Crystal	Case	Method	Remark	Result
In-P bond-breaking step in wet etching of InP (modeled by the In(OH)$_{2}$(H$_{2}$O)-PH$_{2}$ cluster) by liquid water	microsolvated by 6 additional waters, hydrolysis in pure water	r2SCAN-D4/SMD//B3LYP-D4	this method missed its lab check; the metal has fewer neighbors than in many solids, so may react far more easily than its film; the metal may hold too few waters; ωB97M-V's barriers on metals are below measured ones	ΔG‡(25 °C, largest rise from reactants or any earlier minimum) 84.1 kJ/mol; decadic logarithm of the Eyring–Polanyi rate per bond in s⁻¹ at 25 °C in neat water -1.9
aqueous cleavage of the Si-O bond of Si(OH)2-O in the ring Si(OH)2O(SiH2O)3 (a cluster model of SiO2) by HF with HCl	3 extra explicit H2O, [preassociated etchant] = 1 M, associative alternative to the lowest-energy path found	ωB97M-V/SMD//B3LYP-D4	this method missed its lab check	ΔG‡(25 °C, largest rise from reactants or any earlier minimum) 57.0 kJ/mol
oxidation of the Ge–Ge bond in the germanium cluster model Ge(GeH$_{3}$)(OH)$_{2}$–GeH$_{3}$ by peracetic acid in aqueous solution	stepwise oxidative pathway, 1 M etchant, 3 added explicit waters	ωB97M-V/SMD//B3LYP-D4	this method missed its lab check; B3LYP-D4 and ωB97M-V disagree, so the saddle may be misplaced; probably too high, as this functional overestimates saddles with a long O-O bond; ωB97M-V's barriers for Ge and SiGe are far above those from measured etch rates	ΔG‡(25 °C, largest rise from reactants or any earlier minimum) 102.5 kJ/mol; log10(k$_{Eyring}$/s⁻¹) per bond at 25 °C with 1 mol/L etchant -5.2; log k$_{2}$ (Eyring, per bond, k$_{2}$ in M⁻¹ s⁻¹, 25 °C, infinite dilution) -5.2
the aqueous oxidation of the Si-Ge bond of Si(GeH3)(SiH3)(OH)-GeH3 (a cluster model of SiGe) by peracetic acid	3 further explicit waters, etchant at 1 mol/L, multistep oxidation	LC-ωPBE-D3(BJ)/SMD//B3LYP-D4	this method missed its lab check; ωB97M-V's barriers for Ge and SiGe are far above those from measured etch rates	ΔG‡(25 °C, largest rise from reactants or any earlier minimum) 106.7 kJ/mol; log10(k$_{Eyring}$/s⁻¹) per bond at 25 °C with 1 mol/L etchant -5.9
cleavage of the Ga–P bond by HF in water for the Ga(OH)$_{2}$(H$_{2}$O)-PH$_{2}$ cluster model of GaP	microsolvated by 3 additional H2O, etchant at 1 M, associative route (new group binds the metal first), not the lowest identified	ωB97M-V/C-PCM//B3LYP-D4	this method missed its lab check; the metal has fewer neighbors than in many solids, so may react far more easily than its film; the metal may hold too few waters; ωB97M-V's barriers on metals are below measured ones	ΔG‡(25 °C, largest rise from reactants or any earlier minimum) 76.4 kJ/mol
the aqueous cleavage of the Al-Sb bond of Al(OH)2(H2O)-SbH2 (a cluster model of AlSb) by acid hydrolysis with H3O⁺	3 further explicit waters, etchant at 1 mol/L, hydrolysis	PBE0-D3(BJ)/SMD//B3LYP-D4	this method missed its lab check; the metal has fewer neighbors than in many solids, so may react far more easily than its film; the metal may hold too few waters; ωB97M-V's barriers on metals are below measured ones	ΔG‡(25 °C, largest rise from reactants or any earlier minimum) 41.8 kJ/mol; log10(k$_{Eyring}$/s⁻¹) per bond at 25 °C with 1 mol/L etchant 5.5
aqueous reaction Si(OH)$_{3}$-NH$_{2}$ + F⁻ (Si–N cleavage, SiN_x cluster model)	6 extra explicit H2O, [etchant] = 1 M, associative pathway	ωB97M-V/SMD//B3LYP-D4	this method missed its lab check; ωB97M-V's Si-N barriers are far below those from measured etch rates	ΔG‡(25 °C, largest rise from reactants or any earlier minimum) 37.0 kJ/mol; log10(k$_{Eyring}$/s⁻¹) per bond at 25 °C with 1 mol/L etchant 6.3; log k$_{2}$ (Eyring, per bond, k$_{2}$ in M⁻¹ s⁻¹, 25 °C, infinite dilution) 6.3
aqueous-phase hydrolysis of the Hf-O linkage by H$_{3}$O⁺ in the HfF$_{3}$-OHf(OH)$_{3}$ cluster representing HfO$_{2}$	extra explicit H2O: 3, etchant: 1 mol/L, reaction type: hydrolysis	LC-ωPBE-D3(BJ)/SMD//B3LYP-D4	this method missed its lab check; the metal has fewer neighbors than in many solids, so may react far more easily than its film; the metal may hold too few waters; ωB97M-V's barriers on metals are below measured ones; forms with a further bridge, which can be much lower, were left out	ΔG‡(25 °C, largest rise from reactants or any earlier minimum) 71.2 kJ/mol; log10(k$_{Eyring}$/s⁻¹) per bond at 25 °C with 1 mol/L etchant 0.3
aqueous reaction Si(NHSiH$_{3}$)F$_{2}$-NHSiH$_{3}$ + F⁻ (Si–N cleavage, SiN_x cluster model)	associative alternative to the lowest reaction path identified, at 1 M etchant with 3 more explicit waters	ωB97M-V/C-PCM//B3LYP-D4	this method missed its lab check; ωB97M-V's Si-N barriers are far below those from measured etch rates	ΔG‡(25 °C, largest rise from reactants or any earlier minimum) 63.6 kJ/mol
aqueous-phase OH⁻ + Ge(OGeH$_{3}$)(GeH$_{3}$)$_{2}$-GeH$_{3}$ step cleaving the Ge-Ge bond (cluster representation of germanium with native oxide)	with 3 extra water molecules treated explicitly, 1 mol L⁻¹ etchant, direct pathway involving no adduct	r2SCAN-D4/SMD//B3LYP-D4	this method missed its lab check; ωB97M-V's barriers for Ge and SiGe are far above those from measured etch rates	ΔG‡(25 °C, largest rise from reactants or any earlier minimum) 78.2 kJ/mol; log10(k$_{Eyring}$/s⁻¹) per bond at 25 °C with 1 mol/L etchant -0.9
the aqueous cleavage of the Si-Ge bond of Si(GeH3)2(OH)-GeH3 (a cluster model of SiGe) by acid hydrolysis with H3O⁺	3 further explicit waters, etchant at 1 mol/L, an alternative to the lowest path found, associative path	r2SCAN-D4/SMD//B3LYP-D4	this method missed its lab check; probably too high, as the hydronium must stay beside the bond; ωB97M-V's barriers for Ge and SiGe are far above those from measured etch rates	ΔG‡(25 °C, largest rise from reactants or any earlier minimum) 146.4 kJ/mol
the aqueous cleavage of the Si-C bond of Si(OH)3-C6H5 (a cluster model of a low-k film, as made or after a plasma) by water	3 further explicit waters, in pure water, direct path with no adduct	ωB97M-V/SMD//B3LYP-D4	this method missed its lab check	ΔG‡(25 °C, largest rise from reactants or any earlier minimum) 165.6 kJ/mol; decadic logarithm of the Eyring–Polanyi rate per bond in s⁻¹ at 25 °C in neat water -16.2
aqueous-phase rupture of the Si–N linkage in Si(CH$_{3}$)(NH$_{2}$)$_{2}$-NHSiH$_{3}$, a cluster mimicking SiCN, by HF$_{2}$⁻ in the presence of NH$_{4}$⁺	3 extra explicit H2O, [preassociated etchant] = 1 M, associative alternative to the lowest-energy path found	ωB97M-V/C-PCM//B3LYP-D4	this method missed its lab check; ωB97M-V's Si-N barriers are far below those from measured etch rates	ΔG‡(25 °C, largest rise from reactants or any earlier minimum) 56.6 kJ/mol
cleavage of Si-O in Si(OH)$_{3}$-OB(OH)$_{2}$ (cluster model for borosilicate glass) by HF alongside HCl, in water	1 M pre-complexed etchant, +3 explicit H2O, associative route	PBE0-D3(BJ)/SMD//B3LYP-D4	this method missed its lab check	ΔG‡(25 °C, largest rise from reactants or any earlier minimum) 54.4 kJ/mol; decadic logarithm of the Eyring–Polanyi rate per bond in s⁻¹ at 25 °C with the pre-formed etchant complex at 1 mol dm⁻³ 3.3
aqueous-phase oxidation of Si(OH)$_{3}$-Ge(GeH$_{3}$)$_{3}$ (a model cluster for SiGe) with H$_{2}$O$_{2}$ at the Si-Ge bond	stepwise oxidative pathway, 1 M etchant, 3 added explicit waters	r2SCAN-D4/SMD//B3LYP-D4	this method missed its lab check; ωB97M-V's barriers for Ge and SiGe are far above those from measured etch rates	ΔG‡(25 °C, largest rise from reactants or any earlier minimum) 56.2 kJ/mol; log10(k$_{Eyring}$/s⁻¹) per bond at 25 °C with 1 mol/L etchant 2.9
cleavage of the Si–C bond in Si(OH)$_{2}$F-CH$_{2}$SiH$_{3}$ (model cluster for SiC or SiCO) by aqueous NH$_{2}$O⁻	3 extra explicit H2O, [etchant] = 1 M, associative pathway	ωB97M-V/C-PCM//B3LYP-D4	this method missed its lab check; B3LYP-D4 and ωB97M-V disagree, so the saddle may be misplaced	ΔG‡(25 °C, largest rise from reactants or any earlier minimum) 142.2 kJ/mol; log10(k$_{Eyring}$/s⁻¹) per bond at 25 °C with 1 mol/L etchant -12.1
silicon–hydrogen bond cleavage by the OH⁻ ion in water for silicon modeled as a SiH(SiH$_{3}$)(OH)-H cluster	associative alternative to the lowest reaction path identified, at 1 M etchant with 3 more explicit waters	PBE0-D3(BJ)/SMD//B3LYP-D4	this method missed its lab check	ΔG‡(25 °C, largest rise from reactants or any earlier minimum) 53.6 kJ/mol
aqueous-phase hydrolysis of the Si-N linkage by H$_{3}$O⁺ in the SiF$_{3}$-NHBH$_{2}$ cluster representing SiBN	3 extra explicit H2O, [etchant] = 1 M, associative pathway	PBE0-D3(BJ)/SMD//B3LYP-D4	this method missed its lab check; probably too high, as the hydronium must stay beside the bond; ωB97M-V's Si-N barriers are far below those from measured etch rates	ΔG‡(25 °C, largest rise from reactants or any earlier minimum) 96.5 kJ/mol; log10(k$_{Eyring}$/s⁻¹) per bond at 25 °C with 1 mol/L etchant -4.1
F⁻ attack on Si(OH)$_{3}$-OH with Si–O bond breaking in aqueous medium	2 extra explicit H2O, [etchant] = 1 M, associative pathway	ωB97M-V/SMD//B3LYP-D4	this method missed its lab check	ΔG‡(25 °C, largest rise from reactants or any earlier minimum) 64.7 kJ/mol; log10(k$_{Eyring}$/s⁻¹) per bond at 25 °C with 1 mol/L etchant 1.5; log k$_{2}$ (Eyring, per bond, k$_{2}$ in M⁻¹ s⁻¹, 25 °C, infinite dilution) 1.9
cleavage of the Si–Si bond in the Si cluster model Si(OH)$_{3}$-SiH(SiH$_{3}$)$_{2}$ by aqueous OH⁻	3 extra explicit H2O, [etchant] = 1 M, associative pathway	ωB97M-V/C-PCM//B3LYP-D4	this method missed its lab check	ΔG‡(25 °C, largest rise from reactants or any earlier minimum) 49.4 kJ/mol; log10(k$_{Eyring}$/s⁻¹) per bond at 25 °C with 1 mol/L etchant 4.1
silicon–oxygen bond rupture by F⁻ in water for the SiF$_{3}$–OZr(OH)$_{3}$ cluster representing zirconium silicate	associative alternative to the lowest reaction path identified, at 1 M etchant with 3 more explicit waters	PBE0-D3(BJ)/SMD//B3LYP-D4	this method missed its lab check; the metal has fewer neighbors than in many solids, so may react far more easily than its film; the metal may hold too few waters; forms with a further bridge, which can be much lower, were left out	ΔG‡(25 °C, largest rise from reactants or any earlier minimum) 48.7 kJ/mol
Si-Si bond oxidation by H$_{2}$O$_{2}$ in water (silicon cluster model Si(OH)$_{3}$-SiH$_{2}$F)	stepwise oxidative pathway, 1 M etchant, 3 added explicit waters	PBE0-D3(BJ)/SMD//B3LYP-D4	this method missed its lab check	ΔG‡(25 °C, largest rise from reactants or any earlier minimum) 57.2 kJ/mol; log10(k$_{Eyring}$/s⁻¹) per bond at 25 °C with 1 mol/L etchant 2.8
cleavage of the Si–O bond by HF in water for the Si(OH)F$_{2}$-OSiH$_{3}$ cluster model of SiO$_{2}$	6 extra explicit H2O, [etchant] = 1 M, associative pathway	ωB97M-V/SMD//B3LYP-D4	this method missed its lab check	ΔG‡(25 °C, largest rise from reactants or any earlier minimum) 35.7 kJ/mol; log10(k$_{Eyring}$/s⁻¹) per bond at 25 °C with 1 mol/L etchant 6.5; log k$_{2}$ (Eyring, per bond, k$_{2}$ in M⁻¹ s⁻¹, 25 °C, infinite dilution) 6.5
HCl-induced Hf–N bond rupture in the oxidized hafnium nitride surface model HfF$_{3}$-NHHf(OH)$_{3}$ under aqueous conditions	pathway with the new ligand coordinating to the metal first, 3 additional explicit waters, preformed etchant complex at 1 mol/L	ωB97M-V/SMD//B3LYP-D4	this method missed its lab check; the metal has fewer neighbors than in many solids, so may react far more easily than its film; the metal may hold too few waters; ωB97M-V's barriers on metals are below measured ones; forms with a further bridge, which can be much lower, were left out	ΔG‡(25 °C, largest rise from reactants or any earlier minimum) 66.5 kJ/mol; decadic logarithm of the Eyring–Polanyi rate per bond in s⁻¹ at 25 °C with the pre-formed etchant complex at 1 mol dm⁻³ 1.1